First-principles data

With r2SCAN on HSE06 geometries, we obtain for Mg replacing Si neighboring As replacing Si in 4H-SiC (4H polytype, charge 0, spin 1/2, on the quasi-cubic site of Si and the quasi-cubic site of Si, about C1 symmetry, nucleus: Si with 4 C at 1.85 to 1.89 Å, 1.85 Å from the atom with the most spin, the higher in isotropic coupling's size of 2 such) (remark: the isotropic part lacks core polarization) an isotropic ²⁹Si hyperfine coupling a of 27.4 MHz and an axial ²⁹Si hyperfine coupling b (A∥ = a + 2b) of 0.65 MHz.